DFT results

- Pb3Cd2Se5 (R-3m, No. 166), -1% uniaxial strain along [11-20]: DFT-HSE06 lattice parameter c 51.98 angstrom, ρ_calc 7.771 g/cc, average nearest-neighbor distance 2.957 angstrom, minimum first-shell coordination distance d_min of Se 2.862 angstrom, longest Se bond length in the first coordination shell 3.059 angstrom, mean ε_trans 0.328 %
- BaSrRhGe (R3m, No. 160), -3% biaxial strain in the (0001) plane: PET-OMat-S (machine-learned potential) volume per atom 34.2 Å^3/atom